DFT results

* SnInYLa [Amm2]: DFT (r2SCAN) plasma frequency 2.75 eV, rms Fermi velocity 3.81 ×10⁵ m/s, resistivity times mean free path 26.8 ×10⁻¹⁶ Ω m², lowest plasma frequency 1.85 eV, highest plasma frequency 3.78 eV, resistivity times mean free path along best axis 14.8 ×10⁻¹⁶ Ω m²
* Pt₂PdSr₈ [C2/m]: DFT (r2SCAN) plasma frequency 2.10 eV, rms Fermi velocity 3.69 ×10⁵ m/s, resistivity times mean free path 43.0 ×10⁻¹⁶ Ω m², lowest plasma frequency 1.98 eV, highest plasma frequency 2.30 eV, resistivity times mean free path along best axis 37.1 ×10⁻¹⁶ Ω m²
* Al₂Cu₉La [I4₁/amd]: DFT (r2SCAN) plasma frequency 4.27 eV, rms Fermi velocity 4.33 ×10⁵ m/s, resistivity times mean free path 12.9 ×10⁻¹⁶ Ω m², lowest plasma frequency 4.22 eV, highest plasma frequency 4.36 eV, resistivity times mean free path along best axis 11.8 ×10⁻¹⁶ Ω m²
* SnIn₂Mg₈ [C2/m]: DFT (r2SCAN) plasma frequency 6.44 eV, rms Fermi velocity 9.76 ×10⁵ m/s, resistivity times mean free path 12.1 ×10⁻¹⁶ Ω m², lowest plasma frequency 6.34 eV, highest plasma frequency 6.60 eV, resistivity times mean free path along best axis 11.8 ×10⁻¹⁶ Ω m²